B3-type GaN with cation-site occupancies of 8.33% Be and 8.33% Si, zero stress, one Ga₄₀Be₄Si₄N₄₈ special quasirandom structure (SQS) / r2SCAN+rVV10 / average Bader charge of Ga: 1.65 e / average Bader charge of Si: 3.14 e / average Bader charge of Be: 1.73 e / average Bader charge of N: -1.78 e
Ru2Al3 (space group I4/mmm), interstitial C, under 1 bar each of CH4 and H2, if no compound forms / PBEsol on rescaled r2SCAN geometries (remark: not checked against measurements) / log10 of the equilibrium concentration of dissolved C in atoms per host atom at 100 °C: -29.2 / log10 of the equilibrium concentration of dissolved C in atoms per host atom at 400 °C: -14.1 / log10 of the equilibrium concentration of dissolved C in atoms per host atom at 800 °C: -6.8
NbSi₂ (space group P6₂22), Li diffusion via vacancies, substitutional on the Si site, paired with V_Si / r2SCAN meta-GGA (remark: not checked against measurements) / vacancy–solute binding energy, positive for attraction: 0.11 eV
baddeleyite (ZrO₂), Nb_Zr–Ca_Zr, most favourable atomic arrangement for each defect charge / HSE06 hybrid DFT (remark: the pair may not be bound; the supercell may bias an open shell's anisotropy; not checked against measurements) / lowest eigenvalue of the elastic dipole tensor in charge state -3, with the Fermi level at the VBM (positive for lattice expansion): 3.6 eV / intermediate principal value of the force dipole tensor (elastic dipole, positive for dilation of the crystal) in the -3 charge state, E_F at the valence band top: 10.9 eV / largest elastic dipole eigenvalue at charge -3, Fermi energy at the valence-band maximum (positive if the lattice expands): 20.9 eV
substitutional lanthanum on an molybdenum site in a-MoN, averaged over the different sites / PBEsol on r2SCAN geometries (remark: not checked against measurements; a learned potential made the glass) / E_sub with μ_La and μ_Mo set to the bulk elements: -0.14 eV
ferroelectric LiTaO₃ (space group R3c), Pd_Ta / G0W0@r2SCAN + r2SCAN relaxation energies (remark: less sure for a partly filled d or f shell; a charge may not be stable; the host's gap is unsure; not converged with the cell's size; not checked against measurements) / charge-state transition level (−1/−2) referenced to the VBM: 3.31 eV
the aqueous oxidation of the Si-H bond of Si(SiH3)(OH)2-H (a cluster model of silicon) by ClO⁻, 3 further explicit waters, etchant at 1 mol/L, multistep oxidation / DLPNO-CCSD(T)/CBS//B3LYP-D4 plus ωB97M-V/SMD solvation (remark: this method missed its lab check; only the oxidant's O transfer was searched, and its Cl transfer may be much faster) / Gibbs energy of activation at 25 °C taken as the largest increase from the reactants or any preceding minimum: 63.2 kJ/mol / decadic logarithm of the Eyring–Polanyi rate per bond in s⁻¹ at 25 °C with etchant at 1 mol dm⁻³: 1.7
A-type La₂O₃, Oᵢ–Si_La, charge 0, spin 1/2, about C1 symmetry, nucleus: La with 8 O at 2.40 to 2.80 Å, 2.79 Å from the atom with the most spin, mean of 2 alike / PBEsol on HSE06 geometries (remark: this charge is never the stable one; the isotropic part lacks core polarization) / isotropic part of the ¹³⁹La hyperfine tensor: -14.8 MHz / anisotropic ¹³⁹La hyperfine coupling constant b (A∥ = a + 2b): -1.02 MHz
first saddle point on the aqueous pathway for Si-Si bond cleavage in Si(SiH₃)(OH)₂-SiH₃ (Si cluster model) by H₂O, 1 further explicit water, in pure water, associative path; at this point: Si-O forms and 2 H transfers / ωB97M-V/SMD//B3LYP-D4 / Si-Si Wiberg bond order (bond to the leaving group): 0.91 / IAO net charge q(Si) of the central atom: 1.11 e / IAO charge on the leaving Si: 0.30 e / WBI(Si–O, forming): 0.45
cubic In₂O₃ (Ia-3) doped with 1.9×10²¹ cm⁻³ I (4.17% of the O sites), periodic dopants in charge state q = 0, undoped lattice parameters from r2SCAN, w/o SOC / LAK on r2SCAN geometries (remark: not checked against measurements) / Fermi level position above the CBM (pristine host, same electron density, compensating jellium): 1.660 eV
Mg on Hf's site in a stack of amorphous HfO2 between TiN(001) electrodes, 2.4 Å from the electrode's outer plane at interface 1, at a site bonded to 1 N + 5 O, 8.6×10¹³ per cm² / LAK (remark: one site in one model; not checked against measurements) / formation energy at the electrode's Fermi level against hcp Mg and hcp Hf: 0.30 eV
SiH2Cl2 adsorbed on Cu(100), with half a layer of Cl in fourfold hollows (c(2×2)), coverage 0.99 per nm², intact / vdW-DF2 (remark: not checked against measurements) / adsorbate binding energy E_b (more negative = stronger binding): -0.33 eV